Simulation summary

optPBE-vdW predicts that Ba2Cu3O5(100) surface in Cmmm (5.9-Å-thick slab) has a work function of 3.79 eV.
DFT (PBEsol) predicts that W3SiO8 in Immm (remark: doubtful: the cell and its end members may not have kept one structure) has an energy of mixing from SiO2 and WO2 in the P42/mnm structure of 75.02 meV/atom.
rev-vdW-DF2 predicts that Ag3Te in Pm-3m (remark: doubtful) has a density of states within about 0.4 eV of the Fermi level of 0.230 states/eV per atom.
WC gives a neutral O vacancy defect (Va_{O}) (site 7 of 8) in zeta-vanadium pentoxide in C2/m (42-atom host supercell) a net spin moment of the cell of 1.987 μB and a largest spin moment on one atom of 0.597 μB.
rev-vdW-DF2 predicts that a neutral H interstitial defect (H_{i}) in HfRh6Ge3P in P-6m2 (33-atom host supercell) has a density of states within about 0.4 eV of the Fermi level of 0.458 states/eV per atom.
r2SCAN meta-GGA gives a Re-on-Sn substitution in dicalcium stannate (Ca2SnO4) in Pbam (1 of 4 replaced) a substitution energy of 1.40 eV.
r2SCAN meta-GGA gives substitutional Hf on the Nb site (HfNb) in t-lanthanum niobate (12.5% Hf doping) a net spin moment of the cell of 1 μB and a largest spin moment on one atom of 0.119 μB.
DFT (PBEsol) gives Sc2RhGeSi(001) surface in C2/m (8.4-Å-thick slab) a surface energy of 1.46 J/m².
HSE06 hybrid DFT gives P substituting for Si (site 8 of 10) in SnGeSi10 in Pmm2 (1 in 20) (remark: doubtful) a net spin moment of the cell of 0.250 μB and a largest spin moment on one atom of 0.005 μB.
HSE06 hybrid DFT gives substitutional Ge on the Sn site (GeSn) in Sr4SnO6 in R-3c (1-in-4 replacement) a lattice constant a of 9.836 Å, a lattice constant c of 11.97 Å, a mean distance from the doped site to its 6 nearest neighbours of 1.958 Å and a change in volume per atom of -1.490 %.
DFT (PBEsol) gives Pd substituting for Ag (next to 9 Ag and 3 Cu) in CoAg4Cu3 in P3m1 (6.25% Pd) a lattice constant a of 2.725 Å, a lattice constant c of 17.44 Å, a mean distance from the doped site to its 12 nearest neighbours of 2.740 Å and a change in volume per atom of -0.430 %.
r2SCAN meta-GGA predicts that Ir2W2PO9 in Pm (middle pair) (remark: doubtful) has an interaction energy of the pair (negative for attraction) of -0.886 eV.
r²SCAN+D3(BJ) gives a neutral Zr vacancy in Hf2Zr2SnSe10 in P-3m1 (45-atom cell) (remark: doubtful: the moment doesn't fit the electron count, so bands are partly filled on this k-mesh) a net spin moment of the cell of 2.238 μB and a largest spin moment on one atom of 0.250 μB.
DD-RSH-CAM predicts that tetragonal zircon bismuth vanadate in I4_1/amd has a theoretical widest gap near the Fermi level of 4.587 eV and a theoretical gap between filled and empty levels of 4.587 eV.
DFT (PBEsol) gives a neutral Ga-on-Sb antisite (site 2 of 3) in In3Ga3PSb5 in Pmm2 (24-atom cell, from the pure elements) a formation energy of 1.13 eV.
r²SCAN+SOC gives the (10-10) surface of TiRhAs in P-62m (11.1 Å film) (remark: doubtful: it includes the strain energy of another functional's geometry) a surface energy of 1.99 J/m².
HSE06 hybrid DFT gives substitutional Sc on the Hf site (ScHf) (8-fold site) in Hf3GeO8 in I-42m (1-in-12 replacement) (remark: doubtful) a net spin moment of the cell of 0.500 μB and a largest spin moment on one atom of 0.062 μB.
HSE06 hybrid DFT gives the (100) surface of Pd8CuIn2 in C2/m (13.3 Å film) (remark: doubtful: it includes the strain energy of another functional's geometry) a surface energy of 1.39 J/m².
TM predicts that the (11-20) surface of MgScAu2Si2 in P-6m2 (6.3 Å film) (remark: doubtful: it includes the strain energy of another functional's geometry) has a surface energy of 1.53 J/m².
optB88-vdW predicts that a neutral Hf-on-Zr antisite defect (HfZr) in Hf2ZrS4Te2 in P3m1 (36-atom host supercell) has a density of states within about 0.4 eV of the Fermi level of 0.225 states/eV per atom.
HSE06 hybrid DFT predicts that Mg2Zn3Se4Te(11-20) surface in R3m (4.1-Å-thick slab) has an ionization energy of 6.45 eV.
DFT-LDA gives Sc4C2SbP in P-6m2 a density of states within about 0.4 eV of the Fermi level of 0.261 states/eV per atom.
r2SCAN meta-GGA predicts that substitutional Sb on the Te site (SbTe) in CsRbHgTe in F-43m (1-in-8 replacement) has a substitution energy of 2.55 eV.
HSE06 hybrid DFT predicts that AlNbO4 in C2/c has a theoretical smallest direct gap of 4.491 eV.